Calculated properties

As2AuBa2Pt (P-6m2, #187) / PBEsol / volume: 26.2 Å³ per atom
cubic Laves phase LaAl2 (Fd-3m) / PBEsol / volume: 21.9 Å³ per atom
ZnCdSe2 (P-4m2) / LDA / volume: 22.4 Å³ per atom
ordered Hf0.5Zr0.5N (P4/mmm, #123) / PBEsol / volume: 11.6 Å³ per atom